First-principles data

compound, symmetry, system, theory, remark, result
rutile GeO2, P42/mnm, "Al on Ge's site next to a vacancy of O, charge -1, atom: O with 1 Al at 1.86 Å and 2 Ge at 1.87 to 1.89 Å, 1.9 Å from the defect", HSE06 ΔSCF on r²SCAN geometries, such values missed their lab check, O 1s core-level shift (CLS) referenced to the ideal bulk crystal -0.54 eV
aqueous cleavage of the B-O bond of B(OH)2-OSi(OH)3 (a cluster model of borosilicate glass) by HO2⁻ (keeping its O-O bond), -, "3 further explicit waters, etchant at 1 mol/L, associative path", r²SCAN-D4/SMD//B3LYP-D4, this method missed its lab check, "effective activation Gibbs energy at 25 °C (maximum rise above the lowest preceding minimum, reactants included) 46.7 kJ mol⁻¹; log10 of the per-bond transition state theory rate in s⁻¹ at 25 °C in 1 M etchant 4.6"
monoclinic HfO2, P2_1/c, "point defect As_O, on the 4e site with 3 Hf + 1 O neighbours at a mean 2.19 Å", G0W0@r²SCAN + r²SCAN relaxation energies, an unsure finite-size correction; the host's gap may be too narrow; not converged with the cell's size; not checked against measurements, (5+/3+) defect level above the top of the valence band 1.99 eV
Ti(cyclo[CCHCHCHCHCH]) adsorbed on Si/Ti-terminated Ti5Si3(0001), -, -, r²SCAN+rVV10//rev-vdW-DF2, "the same calculation in rev-vdW-DF2 missed its lab check; run without spin, with rev-vdW-DF2's change with spin added; the program warned about an electronic state", "reaction energy of formation from solid titanium, gaseous CH4 and gaseous H2 5.47 eV"
gaseous PdCl2, -, -, PBE0-D3(BJ), spin-orbit coupling is treated only roughly, energy of the BS singlet above the triplet 13.6 kJ mol⁻¹
rutile O2Sn, -, "nearest-neighbor N_O–F_O pair, in its lowest form at each charge", DD-r²SCAN, not checked against measurements, "lowest principal elastic dipole moment at charge 0 (positive sign: defect expands the lattice) 0.9 eV; P2 (q = 0), elastic dipole tensor eigenvalue with P1 ≤ P2 ≤ P3 (positive for expansion) 5.9 eV; P1 in the 0 charge state (elastic dipole principal values ordered P1 ≥ P2 ≥ P3, positive for dilatation of the crystal) 8.3 eV"
alpha-Al2O3, R-3c, "nearest-neighbor O_i–O_i pair, charge -1, spin 1/2, about C1 symmetry, nucleus: O with 3 Al at 1.85 to 1.91 Å and 1 O at 1.90 Å, part of the defect and with the most spin", r²SCAN on HSE06 geometries, this charge is never the stable one; in a test radical the isotropic part was over 25% off the all-electron value, isotropic ¹⁷O hyperfine constant A_iso -68.5 MHz; A_dip(¹⁷O) (A∥ = A_iso + 2A_dip) -81.3 MHz
unsupported (011) nanosheet comprising 8 cationic layers of m-Hf0.5Zr0.5O2 (P21/c), -, "Hf and Zr in alternate planes, at +3% biaxial strain, bare", r²SCAN+rVV10, not checked against measurements, mean Bader charge of the cations in cation layer 1 from the higher-vacuum-level face 2.59 e; mean Bader charge of the cations in cation layer 2 from the higher-vacuum-level face 2.66 e; mean Bader charge of the cations in cation layer 3 from the higher-vacuum-level face 2.67 e; mean Bader charge of the cations in cation layer 4 from the higher-vacuum-level face 2.67 e; mean Bader charge of the cations in cation layer 5 from the higher-vacuum-level face 2.67 e; mean Bader charge of the cations in cation layer 6 from the higher-vacuum-level face 2.67 e
gas-phase reaction GeH4 + H2O → GeH3(OH) + H2, -, -, ωB97M-V//PBE0-D3(BJ), not checked against measurements; the barrier from the reactants' complex may be much higher, "Δ‡H (one step, 298 K, from separated reactants) 195.8 kJ mol⁻¹; Δ‡G (one step, 298 K, 1 bar, from separated reactants) 231 kJ mol⁻¹; Δ‡G (one step, 500 K, 1 bar, from separated reactants) 255 kJ mol⁻¹; Δ‡G (one step, 700 K, 1 bar, from separated reactants) 278 kJ mol⁻¹"
Al2Si2Y, P-3m1, r2SCAN structure, PBEsol + Boltzmann transport with a constant relaxation time, the same calculation in r2SCAN missed its lab check on Hall coefficients for a constant mean free path; so anisotropic that a polycrystal's value can lie far from the mean, "ordinary low-field Hall coefficient RH for B ∥ a at 295 K (negative for electrons) -1.81 ×10⁻¹⁰ m³/C; low-field ordinary Hall coefficient RH at 295 K for B ∥ c -1.90 ×10⁻¹⁰ m³/C; ordinary Hall effect (OHE) coefficient averaged over orientations at 295 K (weak field, negative for electrons) -1.84 ×10⁻¹⁰ m³/C"
Ag, Fm-3m, "free-standing (111) nanofilm (thickness 1.19 nm), 5 atomic layers", RPBE on rescaled r²SCAN geometries, not checked against measurements, energy ΔE above the bulk crystalline phase (T = 0 K) 0.106 eV atom⁻¹; (E − E_bulk)/A at 0 K (A the nominal surface area) 0.55 J/m^2
Cu, Fm-3m, "pair of substitutional silver (replacing copper) and interstitial nitrogen atoms, 108-site supercell, 3.06 Å apart, sharing 3 host neighbours, N beside 6 Cu", RPBE on rescaled r²SCAN geometries, not checked against measurements, "E_bind (> 0 attractive, < 0 repulsive) 0.076 eV"
pristine rhodium (111) substrate, -, "F atom (bonded to Mo; F-Mo 1.87 Å) of intact adsorbed MoF6, coverage 1.01 per nm²", r²SCAN on r²SCAN+rVV10 geometries, -, ground-state partial charge on F from Bader analysis -0.55 e
an isolated pair of neutral N and P atoms, -, "lowest electronic state found, head-on collision, by centre-of-mass energy", scalar-relativistic Hartree-Fock, not checked against measurements, distance of closest approach r0 at E = 1000 eV 0.3123 Å; distance of closest approach r0 at E = 3000 eV 0.1816 Å
"Cr single atom + V_Se(top) + V_Se(bottom), nearest pair, in free-standing 1T-PtSe2 monolayer", -, -, HSE06+rVV10 on r²SCAN+rVV10 geometries, the same calculation in r2SCAN+rVV10 missed its lab check; may not be converged, "transition-state energy relative to the isolated atom, for passage through the sheet -3.04 eV; transition-state energy for passing through the sheet, relative to an adatom on the pristine sheet -1.52 eV"
sinoite (N2OSi2), -, "point defect Zn_Si, charge -1, spin 1/2, about C1 symmetry, nucleus: O with 2 Si at 1.62 to 1.63 Å, 2.71 Å from the atom with the most spin", DFT-HSE06, -, smallest-magnitude principal value of the ¹⁷O hyperfine tensor -0.07 MHz; intermediate-magnitude principal value of the ¹⁷O hyperfine tensor -0.19 MHz; oxygen-17 hyperfine interaction tensor eigenvalue farthest from zero -13.2 MHz; core correction A1c to the ¹⁷O Fermi-contact hyperfine coupling 3.32 MHz
"butanal adsorbed on Ru(0001), with a quarter layer of O in hcp hollows (2×2)", -, "coverage 0.99 per nm², intact", r²SCAN+rVV10, -, deformation energy of the substrate 0.16 eV; deformation energy of the adsorbate 2.13 eV; interaction energy of the deformed adsorbate and surface -3.71 eV; Ec^nl contribution to E_ads -0.60 eV
yttrium aluminum garnet (Al5O12Y3), -, "point defect Ru_i, in the growth that favours it most, with chemical potentials relative to the elements of 0 eV for Ru", r²SCAN with HSE06 band edges, a lower state may be missing; an unsure finite-size correction; not checked against measurements, "E_f(q = +6, EF = E_VBM) -4.20 eV; E_f(q = +5, EF = E_VBM) -4.64 eV; E_f(q = +4, EF = E_VBM) -3.72 eV; E_f(q = +3, EF = E_VBM) -2.28 eV"
InP, -, "point defect Bi_In, neutral, 1e20 defects/cm³, 300 K, relaxation-time approximation", r²SCAN + T-matrix and Boltzmann transport, this method missed its lab check, phonon frequency at 50% cumulative lattice thermal conductivity 1.2 THz; phonon mean free path ℓ at which the normalised accumulated κ is 50% 160 nm
bond-breaking step that turns adsorbed PF3 into adsorbed PF2 plus fluorine adatom on Co/Si-terminated CoSi(100), -, -, rev-vdW-DF2, this method missed its lab check, transition-state energy relative to the adsorbed reactant 0.80 eV; ETS − E(gas-phase reactant) -1.05 eV
GaN, -, "nearest-neighbor H_i–v_Ga pair, charge 0, spin 1, about Cs symmetry, nucleus: Ga with 4 N at 1.93 to 1.95 Å, 1.93 Å from the atom with the most spin, mean of 2 alike, the higher in isotropic coupling's size of 2 such", DFT-HSE06, the isotropic part lacks core polarization, ⁶⁹Ga principal hyperfine coupling constant (smallest in magnitude) -50.2 MHz; intermediate-magnitude principal value of the ⁶⁹Ga hyperfine tensor -50.7 MHz; ⁶⁹Ga A-tensor eigenvalue of largest magnitude -51.6 MHz
Si dangling bond (backed by two Si and one O) with Al in place of the Si near the interface of HfO2/SiO2 on Si(001), -, "0.6 Å into the Si from interface 1, the upper (001) face of Si against SiO2", DFT-r2SCAN, one site in one model; not checked against measurements, passivation reaction energy (negative if exothermic) exchanging atoms with fcc Al and Si (Fermi level at mid-gap of Si) -0.86 eV
"HfO2:Si (Pca2₁, Si on 6.25% of cation sites)", -, "(111) film at -2% biaxial strain, one quasi-random Hf30Si2O64 cell, single domain, axis 1 the long one and 3 along the polarization as counted from fluorite", r²SCAN+rVV10, not checked against measurements, piezoelectric constant e33 -2.17 C/m²; piezoelectric constant e31 -2.09 C/m²; piezoelectric constant e32 -1.88 C/m²; piezoelectric constant e15 -0.42 C/m²; piezoelectric constant e24 0.87 C/m²
gas-phase ion-pair formation e⁻ + GaF3(PMe3) → GaF3⁻ + PMe3⁺ + e⁻, -, -, PBE0-D3(BJ)//ωB97X-D3(BJ), not checked against measurements, thermochemical reaction threshold ΔE(0 K) 7.46 eV